## SrCeN<sub>2</sub> (I4<sub>1</sub>/amd, no. 141)
r²SCAN results
ε<sub>∞</sub> (r2SCAN): 8.00

## Ca<sub>2</sub>YNbO<sub>6</sub> (R3, no. 146)
r²SCAN results
ε<sub>∞</sub> (r2SCAN): 3.90

## BaSi<sub>2</sub>S<sub>5</sub> (Fd-3m, no. 227)
r²SCAN results
ε<sub>∞</sub> (r2SCAN): 4.29

## zinkosite (ZnSO<sub>4</sub>)
r²SCAN results
ε<sub>∞</sub> (r2SCAN): 2.86

## Ba(AsF<sub>6</sub>)<sub>2</sub> (P-4m2, no. 115)
r²SCAN results
ε<sub>∞</sub> (r2SCAN): 1.91

## AgTiO<sub>2</sub>F (I4/mcm, no. 140)
r²SCAN results
ε<sub>∞</sub> (r2SCAN): 6.40

## CsPaTe<sub>3</sub> (Pm-3m, no. 221)
r²SCAN results
ε<sub>∞</sub> (r2SCAN): 14.08

## KBr<sub>2</sub>F (P4/mmm, no. 123)
r²SCAN results
ε<sub>∞</sub> (r2SCAN): 3.36

## Ba<sub>2</sub>PdUO<sub>6</sub> (I4/m, no. 87)
r²SCAN results
ε<sub>∞</sub> (r2SCAN): 5.83

## CaAg<sub>2</sub>GeS<sub>4</sub> (Pmn2<sub>1</sub>, no. 31)
r²SCAN results
ε<sub>∞</sub> (r2SCAN): 5.48

## cubic double perovskite Ba<sub>2</sub>YBiO<sub>6</sub>
r²SCAN results
ε<sub>∞</sub> (r2SCAN): 4.31

## TlCl (Pm-3m)
r²SCAN results
ε<sub>∞</sub> (r2SCAN): 5.15
experiment: electronic permittivity 5 (square of refractive index, labelled sodium D line)

## I-Cu<sub>2</sub>MoS<sub>4</sub> (I-42m, no. 121)
r²SCAN results
ε<sub>∞</sub> (r2SCAN): 6.99

## ordered FeSe<sub>0.5</sub>S<sub>1.5</sub> (Pm, no. 6)
r²SCAN results
ε<sub>∞</sub> (r2SCAN): 16.24

## Hg<sub>2</sub>As<sub>2</sub>PI (C2/c, no. 15)
r²SCAN results
ε<sub>∞</sub> (r2SCAN): 12.87

## Au<sub>3</sub>AsSe<sub>3</sub> (R3c, no. 161)
r²SCAN results
ε<sub>∞</sub> (r2SCAN): 10.51